Simulation summary

r²SCAN run on Ag5 In1 La6 (#65) finished: ωp = 3.19 eV, RMS Fermi velocity = 3.82 ×10⁵ m/s, product of electrical resistivity ρ and carrier mean free path λ = 20.1 ×10⁻¹⁶ Ω m², minimum unscreened plasma frequency = 3.13 eV, maximum Drude plasma frequency = 3.22 eV, figure of merit ρλ along the optimal transport axis = 19.8 ×10⁻¹⁶ Ω m²
r²SCAN run on CuAu5Zn4 (P4/mmm) finished: ωp = 8.77 eV, RMS Fermi velocity = 13.6 ×10⁵ m/s, product of electrical resistivity ρ and carrier mean free path λ = 8.85 ×10⁻¹⁶ Ω m², minimum unscreened plasma frequency = 8.54 eV, maximum Drude plasma frequency = 8.89 eV, figure of merit ρλ along the optimal transport axis = 8.49 ×10⁻¹⁶ Ω m²
r²SCAN run on Cu4 Hf1 Ni1 (#216) finished: ωp = 2.82 eV, RMS Fermi velocity = 3.66 ×10⁵ m/s, product of electrical resistivity ρ and carrier mean free path λ = 25.2 ×10⁻¹⁶ Ω m²
r²SCAN run on Al4 Ba2 Mg1 Zn3 (#115) finished: ωp = 4.72 eV, RMS Fermi velocity = 6.86 ×10⁵ m/s, product of electrical resistivity ρ and carrier mean free path λ = 15.6 ×10⁻¹⁶ Ω m², minimum unscreened plasma frequency = 4.27 eV, maximum Drude plasma frequency = 4.93 eV, figure of merit ρλ along the optimal transport axis = 13.9 ×10⁻¹⁶ Ω m²
r²SCAN run on Pd6PtAg5 (Immm) finished: ωp = 4.18 eV, RMS Fermi velocity = 3.95 ×10⁵ m/s, product of electrical resistivity ρ and carrier mean free path λ = 13.4 ×10⁻¹⁶ Ω m², minimum unscreened plasma frequency = 3.76 eV, maximum Drude plasma frequency = 4.53 eV, figure of merit ρλ along the optimal transport axis = 11.4 ×10⁻¹⁶ Ω m²
r²SCAN run on Cu1 Pt1 Sb1 (#64) finished: ωp = 4.62 eV, RMS Fermi velocity = 6.34 ×10⁵ m/s, product of electrical resistivity ρ and carrier mean free path λ = 15.6 ×10⁻¹⁶ Ω m², minimum unscreened plasma frequency = 3.19 eV, maximum Drude plasma frequency = 5.25 eV, figure of merit ρλ along the optimal transport axis = 12.0 ×10⁻¹⁶ Ω m²
r²SCAN run on Pd1 Pt3 Sb4 Sr2 (#115) finished: ωp = 3.89 eV, RMS Fermi velocity = 5.32 ×10⁵ m/s, product of electrical resistivity ρ and carrier mean free path λ = 20.1 ×10⁻¹⁶ Ω m², minimum unscreened plasma frequency = 3.00 eV, maximum Drude plasma frequency = 4.26 eV, figure of merit ρλ along the optimal transport axis = 16.3 ×10⁻¹⁶ Ω m²
r²SCAN run on YRh2In2 (P21/m) finished: ωp = 3.53 eV, RMS Fermi velocity = 4.21 ×10⁵ m/s, product of electrical resistivity ρ and carrier mean free path λ = 17.9 ×10⁻¹⁶ Ω m², minimum unscreened plasma frequency = 2.69 eV, maximum Drude plasma frequency = 3.92 eV, figure of merit ρλ along the optimal transport axis = 14.4 ×10⁻¹⁶ Ω m²
r²SCAN run on Ba2 Pt2 Zn1 (#71) finished: ωp = 4.08 eV, RMS Fermi velocity = 5.19 ×10⁵ m/s, product of electrical resistivity ρ and carrier mean free path λ = 16.7 ×10⁻¹⁶ Ω m², minimum unscreened plasma frequency = 2.93 eV, maximum Drude plasma frequency = 4.94 eV, figure of merit ρλ along the optimal transport axis = 11.7 ×10⁻¹⁶ Ω m²
r²SCAN run on La2MoMnSi2C (Cm) finished: ωp = 1.36 eV, RMS Fermi velocity = 1.62 ×10⁵ m/s, product of electrical resistivity ρ and carrier mean free path λ = 45.4 ×10⁻¹⁶ Ω m², minimum unscreened plasma frequency = 1.21 eV, maximum Drude plasma frequency = 1.47 eV, figure of merit ρλ along the optimal transport axis = 41.1 ×10⁻¹⁶ Ω m²
r²SCAN+rVV10 run on Tb16B4Br23 (C2/m) finished: ωp = 0.27 eV, RMS Fermi velocity = 0.92 ×10⁵ m/s, product of electrical resistivity ρ and carrier mean free path λ = 668 ×10⁻¹⁶ Ω m², minimum unscreened plasma frequency = 0.23 eV, maximum Drude plasma frequency = 0.30 eV, figure of merit ρλ along the optimal transport axis = 536 ×10⁻¹⁶ Ω m²
r²SCAN run on Mg1 Pd2 Sc1 (#225) finished: ωp = 6.72 eV, RMS Fermi velocity = 7.13 ×10⁵ m/s, product of electrical resistivity ρ and carrier mean free path λ = 8.16 ×10⁻¹⁶ Ω m²
r²SCAN run on Ga2 Rh1 (#63) finished: ωp = 4.14 eV, RMS Fermi velocity = 5.81 ×10⁵ m/s, product of electrical resistivity ρ and carrier mean free path λ = 18.7 ×10⁻¹⁶ Ω m², minimum unscreened plasma frequency = 2.73 eV, maximum Drude plasma frequency = 5.87 eV, figure of merit ρλ along the optimal transport axis = 10.2 ×10⁻¹⁶ Ω m²
r²SCAN run on Cu5 Te6 (#12) finished: ωp = 4.62 eV, RMS Fermi velocity = 5.79 ×10⁵ m/s, product of electrical resistivity ρ and carrier mean free path λ = 14.4 ×10⁻¹⁶ Ω m², minimum unscreened plasma frequency = 4.25 eV, maximum Drude plasma frequency = 5.13 eV, figure of merit ρλ along the optimal transport axis = 12.2 ×10⁻¹⁶ Ω m²
r²SCAN run on ordered Cu2Te2.5Se0.5 (#59) finished: ωp = 3.12 eV, RMS Fermi velocity = 3.84 ×10⁵ m/s, product of electrical resistivity ρ and carrier mean free path λ = 20.8 ×10⁻¹⁶ Ω m², minimum unscreened plasma frequency = 2.47 eV, maximum Drude plasma frequency = 3.80 eV, figure of merit ρλ along the optimal transport axis = 14.9 ×10⁻¹⁶ Ω m²
r²SCAN run on Au1 Cu1 In1 (#74) finished: ωp = 6.55 eV, RMS Fermi velocity = 9.71 ×10⁵ m/s, product of electrical resistivity ρ and carrier mean free path λ = 11.8 ×10⁻¹⁶ Ω m², minimum unscreened plasma frequency = 6.09 eV, maximum Drude plasma frequency = 6.78 eV, figure of merit ρλ along the optimal transport axis = 11.0 ×10⁻¹⁶ Ω m²